{"formula": "Lu2VO5", "sg": "#63", "xc": "r2SCAN+U", "ΔEf [eV atom⁻¹]": -3.30}
{"formula": "PtWCl6", "sg": "#47", "xc": "r2SCAN+rVV10", "magnetic moment [Bohr magnetons per atom]": 0.00}
{"formula": "Pd5Ag2Si3", "sg": "#63", "xc": "r2SCAN meta-GGA", "volume [Å³ per atom]": 15.9}
{"formula": "TaCrRu2", "sg": "#225", "xc": "r2SCAN meta-GGA", "shear elastic modulus [GPa]": 100, "Young modulus [GPa]": 264}
{"formula": "SrRu2S5", "sg": "#140", "xc": "r2SCAN meta-GGA", "crystallographic density Dx [g/cc]": 4.94, "decomposition energy (negative if stable) [meV per atom]": 418, "crystal binding energy relative to isolated atoms [eV atom⁻¹]": 4.37, "total density of states (TDOS) at EF [per eV per atom]": 0.37}
{"formula": "ScMo3Mn2Ru6Ga4", "sg": "#166", "xc": "r2SCAN meta-GGA", "shear elastic modulus [GPa]": 88, "Young modulus [GPa]": 232}
{"formula": "FeTe2", "sg": "#205", "xc": "r2SCAN meta-GGA", "ΔEf [eV atom⁻¹]": -0.04, "experiment": "FeTe2 (ε, Pnnm): formation enthalpy -17.3 kcal/mol (298 K)"}
{"formula": "YZrAsS5", "sg": "#2", "xc": "r2SCAN+rVV10", "theoretical Eg [eV]": 1.57}
{"formula": "Sc6FeTe2", "sg": "P-62m", "xc": "r2SCAN meta-GGA", "ΔEf [eV atom⁻¹]": -0.65}
{"formula": "Mg8Fe2O11", "sg": "#21", "xc": "r2SCAN meta-GGA", "magnetisation μ₀M with spins free to rotate [T]": 0.00, "net magnetic moment per magnetic atom with unconstrained spin directions [Bohr magnetons]": 0.00}
{"formula": "Cd2Sc2O5", "sg": "#12", "xc": "r2SCAN+rVV10", "crystallographic density Dx [g/cc]": 5.64, "decomposition energy (negative if stable) [meV per atom]": 44, "crystal binding energy relative to isolated atoms [eV atom⁻¹]": 5.53}
{"formula": "Bi2ZnFeTe5", "sg": "#10", "xc": "r2SCAN+rVV10", "largest atomic magnetic moment [Bohr magnetons]": 3.27, "Js [T]": 0.00, "FM stabilisation energy against the most favourable competing order [meV per magnetic atom]": -52}
{"formula": "Ac2SiO5", "sg": "#14", "xc": "r2SCAN meta-GGA", "magnetic moment [Bohr magnetons per atom]": 0.00}
{"formula": "BeSiO3", "sg": "#148", "xc": "r2SCAN meta-GGA", "magnetic moment [Bohr magnetons per atom]": 0.00}
{"formula": "PoTeSe", "sg": "P3m1", "xc": "rev-vdW-DF2", "volume [Å³ per atom]": 31.5}
{"formula": "Bi2ZrO5", "sg": "#81", "xc": "r2SCAN+rVV10", "ΔEf [eV atom⁻¹]": -2.23}